{"compound": "Rh₂Te", "space_group": "P31m", "system": "neutral missing tellurium atom (v_Te) (site 2 of 2), 27-atom supercell, Rh-rich conditions", "method": "HSE06", "remark": "doubtful: it includes the strain energy of another functional's geometry", "energy of formation [eV]": 3.48}
{"compound": "BaSrSi", "space_group": "F-43m", "method": "MS-B86bl", "CBM effective mass [m₀]": 1.13}
{"compound": "Ba₃ZnN₂O", "space_group": "P4/mmm", "system": "nitrogen-site silicon (Si_N), substitution level 1/8", "method": "HISS", "calculated maximum gap around the Fermi energy [eV]": 0.995, "calculated occupied-unoccupied gap [eV]": 0.000, "total spin magnetic moment of the cell [μ_B]": 1, "maximum site-projected spin moment [μ_B]": 0.227}
{"compound": "RbMoPO₅Cl", "space_group": "P4/nmm", "system": "(100) face, thickness t = 9.7 Å", "method": "LDA", "net magnetization [μ_B/atom]": 0.11}